Simulation summary

r2SCAN run on forsterite (magnesium orthosilicate) [Pnma, #62] finished: calculated density = 3.23 g/cm^3, E_hull (compound itself excluded from the hull) = -28 meV/atom, cohesive energy = 5.86 eV atom⁻¹; vs observed: density = 3.22 g/cm³ (forsterite, specific gravity)
r²SCAN+rVV10 run on TlBiO₃ (112) surface [Pcca, #54] finished: surface energy per unit area = 0.73 J/m²
DD-r²SCANH with spin-orbit coupling run on ilmenite NaSbO3 [R-3] finished: smallest vertical gap relative to the band gap E_g, both from DD-r2SCANH = 0.15 eV
r²SCAN+rVV10 run on Cs2GaTaSe4S [C2] finished: shear modulus of elasticity = 5 GPa, Young's modulus = 15 GPa
r²SCAN, against HSE06's band edges run on Ag₃TaTe₃Se [Pmn2₁, #31], interstitial hydrogen atom finished: donor energy level below the bottom of the conduction band = 0.87 eV, deepest defect level measured from the nearest band edge = 0.34 eV, acceptor ionization energy ΔE_A from the valence band edge = 0.34 eV, ΔE_form(H_i, q = +1) at the VBM = 1.26 eV
r2SCAN run on Li₃YPt₂In₂ [R-3m, #166] finished: formation energy from the elements = -0.72 eV atom⁻¹
BEEF-vdW, on RPBE's structures run on Ni₇IrAs₇TeSe₈ (100) surface [P1, #1], slab: large finished: BEEF-vdW hydrogen adsorption energy E_ads = -0.26 eV
DD-r²SCANH with spin-orbit coupling run on HgZn₃O₄ [I-4m2, #119] finished: calculated band gap E_g = 2.93 eV
r²SCAN+rVV10 run on clausthalite (lead selenide) finished: calculated density = 8.21 g/cm^3, E_hull (compound itself excluded from the hull) = -358 meV/atom, cohesive energy = 3.57 eV atom⁻¹; vs observed: density = 8.15 g/cm³ (cubic), cohesive energy = 523 kJ/mol (heats of formation)
PBEsol run on kotulskite (palladium monotelluride) finished: bulk modulus = 117 GPa
r2SCAN run on MgIn₁₀Se₁₀S₆ [R3m, #160] finished: hydrogenic donor binding energy = 6.7 meV, orbit radius of a donor electron in the hydrogenic model = 75.8 Å, static dielectric constant for point-charge screening = 14.2
r2SCAN run on Hf₅Nb₁₃Sn₈C₁₂ [P2/m, #10] finished: calculated band gap E_g = 0.00 eV